DFT results

formula  symmetry  system  expt.  theory  E_f [eV/atom]
CuIrS4  #14  spin polarization neglected  -  r²SCAN  -0.34
TlI  #88  -  TlI (Cmcm): formation enthalpy = -124.3 kJ/mol, or -0.6441 eV/atom (298 K)  PBE  -0.62
KWF7  #63  -  -  r²SCAN  -2.98
AlRuCl7  #2  -  -  r²SCAN+rVV10  -1.21
Rb2FeBr5  P4/mmm  -  -  r²SCAN+rVV10  -1.35
Ba3Bi2Si3O12  #147  -  -  HSEsol  -2.64
CoNbI6  #7  -  -  r²SCAN+U+rVV10  -0.43
CaEu4Br4F6  #164  -  -  r²SCAN  -3.36
Ba2MnSbO6  I4/mmm  -  -  r²SCAN  -2.45
CuNi4O8  #12  -  -  r²SCAN+U  -0.81
SrEuNb2O6  #65  -  -  r²SCAN  -3.07
Mg2NbN3  #15  -  -  PBE  -0.97
KPbBr3  #63  -  -  HSEsol  -1.32
Ce2CdN2Se2  P42/nmc  -  -  r²SCAN+rVV10  -1.58
CoFeVO4  #74  -  -  r²SCAN  -1.91
SrRhH7  R3m  -  -  LDA  -0.42
TaVSi  Pnma  -  -  r²SCAN  -0.68
LaNi2H7  #191  -  -  r²SCAN  -0.28
LiTmF4  P21/m  -  -  r²SCAN  -4.05
La2Os2Rh3B4  #69  -  -  r²SCAN  -0.66
Mn3Fe2OsPt4  #123  -  -  PBE  -0.29
Ag3Au5Se4  #2  -  -  r²SCAN+rVV10  -0.04
Rb2MnCl5  #63  -  -  r²SCAN+U  -1.81
ScOs2Ga5  #139  -  -  r²SCAN  -0.24
La2MgPtGe2  #156  -  -  PBE  -0.86
Mn2Br3Cl  #164  -  -  PBE  -0.83
B2 LuIr  Pm-3m  -  formation enthalpy = -171 kJ/mol, or -0.886 eV/atom (298 K, high temperature calorimetry)  PBE  -0.89
EuCuZnP2  #156  -  -  r²SCAN  -0.77
Sc2Be3Zn  #194  -  -  r²SCAN  -0.16
LiMn2N2  #139  -  -  r²SCAN  -0.58
PdTeBr8  #12  -  -  r²SCAN+rVV10  -0.30
KMo3As3  #176  -  -  r²SCAN+rVV10  -0.23